## alpha-Al2O3 (space group R-3c), chromium replacing aluminum (Cr(Al)), charge +1, spin 1, about C1 symmetry, nucleus: O with 1 Cr at 1.85 Å and 3 Al at 1.89 to 2.03 Å, 1.85 Å from the atom with the most spin
r2SCAN on HSE06 geometries results
remark: in a test radical the isotropic part was over 25% off the all-electron value
isotropic ¹⁷O HFCC: 1.33 MHz
¹⁷O dipolar hyperfine coupling T (A∥ = a_iso + 2T): -3.44 MHz